Computed values

We ran rev-vdW-DF2//r2SCAN+rVV10 on the reaction H(surface) + 1/2 Cl2(g) → Cl(surface) + 1/2 H2(g) on H-terminated Ge(111) surface, one H atop each top Ge atom, after Cl substitution of 4.8 H nm⁻² (1.25 nm² supercell) (remark: r2SCAN+rVV10 missed its lab check on metals) and found that its ΔE_r averaged over coverage from 0 to this value is -1.56 eV.
When AlN in the flat-layer P6_3/mmc-type hexagonal structure (planarity imposed), with In on 12.5% and La on 12.5% of cation sites (unstressed, disorder represented by a single Al₃₆In₆La₆N₄₈ quasirandom cell) is calculated with HSE06 on r2SCAN+rVV10 geometries (remark: this method missed its lab check), the calculated band gap E_g (counting any defect levels) is 2.61 eV.
We ran DFT (r2SCAN) on a Zn atom (bonded to 4 O; 2.61 Å from the defect) at interstitial H (charge +1; as a hydroxyl; nearest metals In at 2.5 Å, Ga at 2.6 Å, Zn at 2.6 Å, In at 2.6 Å and In at 2.7 Å) in a-InGaZnO (In:Ga:Zn = 3:1:1) (remark: not checked against measurements; a learned potential made the glass; without the cell's charged background, about 0.2 eV higher per unit of positive charge; with the core hole its sign may differ) and found that its initial-state chemical shift of the Zn 1s binding energy from its mean in the defect-free film is -0.30 eV and its Zn 1s binding energy shift without final-state effects, relative to the same atom in the absence of the defect is 0.20 eV.
When the band of the symmetric C-H stretch of CH3 bonded to N (6 modes per cell) at the reacting site after the step C-H* + Hf(NMe2)4 → C-Hf(NMe2)3* + HNMe2 on diamond C(111):H surface (one H per top-layer C) (0.9 nm² surface cell) is calculated with DFT-PBEsol (remark: not checked against measurements; the product may have lower forms; rough, from few k-points), the IR intensity per cell summed over both in-plane directions is 900 km/mol.
When the reaction Hf(CH2)(CH3)Cp2* → Hf(CH3)Cp2* + CH2* on Si-terminated HfSi(210) (axes b < c < a) is calculated with rev-vdW-DF2 (remark: this method missed its lab check), the energy barrier for the surface reaction from the adsorbed initial state is 0.93 eV.
When SiH3 adsorbed on Si-terminated PtSi(011) (axes b < a < c) precovered with 3.8 CH3 per nm² (supercell area of 1.58 nm²) is calculated with RPBE//rev-vdW-DF2 (remark: the same calculation in rev-vdW-DF2 missed its lab check on clean surfaces), the formation energy (reference species: SiH₄(g), H₂(g)) is -0.45 eV and the change in adsorption energy relative to the clean surface (positive = weaker binding) is 0.14 eV.
We ran r2SCAN+rVV10 on a Cl atom (in ClHSSb; bonded to Sb) of the adsorbed product of the step O-SbCl2* + H2S → O-SbCl(SH)* + HCl (earlier: SbCl3 binds at O-H and loses Cl as HCl) on OH-terminated α-cristobalite SiO₂(101) bearing 4.9 single Si–OH groups per square nanometer (at a coverage of 0.61/nm²) (remark: the product may have lower forms) and found that its internuclear distance of the chlorine-antimony bond is 2.36 angstrom and its height along the surface normal, measured from the adsorbate-free slab's topmost heavy atom is 2.5 angstrom.
We ran r2SCAN on HSE06 geometries on the tungsten-aluminum pair (WHf–AlZr) in ordered Hf₀.₅Zr₀.₅O₂ (#7) (polar orthorhombic phase, Hf and Zr in alternate (001) planes, charge -2, spin 3/2, about C1 symmetry, nucleus: O with 1 Al at 1.87 Å, 1 W at 2.09 Å and 1 Zr at 2.15 Å, 2.09 Å from the atom with the most spin) (remark: in a test radical the isotropic part was over 25% off the all-electron value) and found that its ¹⁷O hyperfine coupling (A_xx + A_yy + A_zz)/3 is -8.49 MHz and its ¹⁷O anisotropic HFCC A_aniso (A∥ = A_iso + 2A_aniso) is 2.90 MHz.
We ran harmonic transition-state theory on optB88-vdW//rev-vdW-DF2 on the reaction Al(C2H5)3* → Al(C2H5)2* + C2H5* on Al/Ni-terminated NiAl(110) precovered with 2.4 dmap per nm² (1.64 nm² cell, dmap: 1-dimethylamino-2-propoxide) (remark: the same calculation in rev-vdW-DF2 missed its lab check on clean surfaces' barriers; the layer has a lower arrangement that the search missed; the saddle has no imaginary mode on a rigid slab; any barrier to entering the layer is left out; may be too fast, as any rise to the separated fragments isn't counted) and found that its log10 of the reactive sticking coefficient at 300 °C, neglecting site blocking by the layer is -8.8.
When the magnesium-boron pair (MgSi–BSi) in beta-trisilicon tetranitride (#176) (spin-1/2 center with charge 0 and roughly C1 symmetry) is calculated with hybrid DFT (HSE06), the total boron spin population is 0.00 electrons, the total magnesium spin population is 0.00 electrons, the total nitrogen spin population is 0.95 electrons and the total silicon spin population is 0.05 electrons.
When an ordered monolayer of the carboxylic acid C8H8O2 (R-COOH → RCOO* + H*, R = benzyl, H* on a surface anion) on bare monoclinic HfO2(-111) is calculated with r2SCAN+rVV10 on rev-vdW-DF2 geometries (remark: not checked against measurements; a small difference, which magnifies errors), the differential reaction energy per molecule from 2.29 to 4.58 molecules/nm² (negative = favorable) is -1.7 eV.
We ran HSE06-D3(BJ)//r2SCAN+rVV10 on the reaction In(CH3)3(g) → In(CH3)2* + CH3* (dissociative adsorption) at two neighbouring rebonded atoms at a step's foot (bare Si and bare Si) on otherwise H-covered Si(001)-2×1 with rebonded SB steps (4.73 nm² cell) (remark: r2SCAN+rVV10 missed its lab check on barriers; a barrierless path may exist; a lower path may exist) and found that its transition-state energy relative to the adsorbed state is 0.37 eV, its apparent activation energy (TS relative to the separated reactants) is -0.51 eV, its activation energy for the back reaction is 2.94 eV and its overall reaction barrier, maximum energy rise from any state to a subsequent state is 0.37 eV.
We ran PBEsol ΔSCF on r2SCAN+rVV10 geometries on an O atom (bonded to C, and to Cu of the surface; accepting an H bond from O) of intact adsorbed acetylacetone (enol) on pristine Cu₂O (111) facet (at a coverage of 0.81/nm²) (remark: its lab check passed, but had no case like this; another termination may be more stable; the surface is metastable, as it has a lower form; includes a rearrangement of the slab; less sure, as electrons probably drifted into a level that the hole pulls down) and found that its BE(O 1s) relative to E_vac of the surface prior to adsorption (single-line experimental calibration) is 537.57 eV and its ΔBE(O 1s) vs. the substrate peak is 1.57 eV.
When a Ga atom (bonded to 4 O; 2.24 Å from the defect) at interstitial H (charge -1; as a hydroxyl; nearest metals Zn at 2.2 Å, Ga at 2.2 Å, In at 2.7 Å, Zn at 2.8 Å and Ga at 3.1 Å) in a-InGaZnO (In:Ga:Zn = 1:2:1) is calculated with DFT (r2SCAN) (remark: not checked against measurements; a learned potential made the glass; metals trap two of the electrons, and in HSE06 such forms are almost never as stable as charge +1; without the cell's charged background, about 0.2 eV higher per unit of positive charge; with the core hole its sign may differ), the initial-state chemical shift of the Ga 1s binding energy from its mean in the defect-free film is 0.19 eV and the Ga 1s binding energy shift without final-state effects, relative to the same atom in the absence of the defect is -0.02 eV.
When an O atom (bonded to 1 In and 3 Zn; 3.16 Å from the defect) at an O vacancy holding one H (charge +1; as H on metal; the missing O was bonded to 2 In and 2 Zn; nearest metals Zn at 1.9 Å, Zn at 2.2 Å, In at 2.4 Å, In at 2.4 Å and Zn at 3.1 Å) in amorphous oxide of In and Zn in the atomic ratio 1:3 is calculated with DFT (r2SCAN) (remark: such values missed their lab check; a learned potential made the glass), the ¹⁷O quadrupolar coupling constant C_Q is 2.33 MHz and the η (EFG) is 0.85.
When an adatom of Ni on free-standing monolayer PdS2 (pentagonal) is calculated with dielectric-dependent range-separated hybrid r2SCAN (remark: such values missed their lab check), the (0/+1) donor level above the valence band is -0.02 eV, the (0/+1) donor level below the conduction band is 2.77 eV, the absolute (+1/0) transition level (vacuum level = 0) is -6.55 eV, the (-1/0) acceptor level above the valence band is 2.18 eV, the (-1/0) acceptor level below the conduction band is 0.58 eV and the absolute (0/-1) transition level (vacuum level = 0) is -4.35 eV.